Simulation summary

compound  symmetry  method  remark  result
P4/mmm TiAl(101) on Fm-3m CaO(100)  -  r2SCAN+rVV10  this method failed a lab check: work of separation  ideal work of separation 1.05 J m⁻²
1L MoSe2 supported on ZrTe2  -  r2SCAN+rVV10 with HSE06 band edges  this method failed a lab check: a barrier's change between two contacts, against spectra  φ_Bn 1.16 eV; φ_Bp 0.647 eV
AlxGa1−xAs (x = 0.0625)–Al0.625Ga0.375As0.625Sb0.375 heterointerface, coherently strained to (001)-oriented GaAs  -  HSE06 + spin-orbit coupling  -  conduction-band edge of Al0.625Ga0.375As0.625Sb0.375 above that of Al0.0625Ga0.9375As 0.179 eV; valence-band edge of Al0.0625Ga0.9375As above that of Al0.625Ga0.375As0.625Sb0.375 -0.257 eV; calculated E_g(Al0.0625Ga0.9375As) 1.37 eV; calculated E_g(Al0.625Ga0.375As0.625Sb0.375) 1.30 eV
cubic titanium tantalum carbide (TiTa3C4)  #221  r²SCAN  -  energy released on reaction with solid Cu 0.00 eV per Cu atom; first-stage gravimetric Cu uptake capacity 0.0 %
monoclinic SrNb2O6(010)/cubic InAs(110)  -  r2SCAN+rVV10 with HSE06 band edges  -  valence-band edge of SrNb2O6 above that of InAs -3.16 eV; conduction-band edge of SrNb2O6 above that of InAs 1.06 eV
monolayer MgI2 stacked on monolayer WS2  -  r2SCAN+rVV10  -  interlayer binding energy 12.4 meV Å⁻²; interlayer separation 3.70 angstrom; interface dipole energy -0.0817 eV
AlAs1−xSbx (x = 0.375)–GaAs1−xSbx (x = 0.375) heterointerface, coherently strained to (001)-oriented AlAs0.625Sb0.375  -  HSE06 + spin-orbit coupling  -  conduction-band edge of GaAs0.625Sb0.375 above that of AlAs0.625Sb0.375 -0.374 eV; valence-band edge of AlAs0.625Sb0.375 above that of GaAs0.625Sb0.375 -0.482 eV; calculated E_g(AlAs0.625Sb0.375) 1.56 eV; calculated E_g(GaAs0.625Sb0.375) 0.704 eV
Ccce AuSn4(001) on P63/mmc Sr(0001)  -  r2SCAN+rVV10  -  ideal work of separation 1.68 J m⁻²; closest atomic contact across the interface 3.19 angstrom; junction contact potential 1.56 eV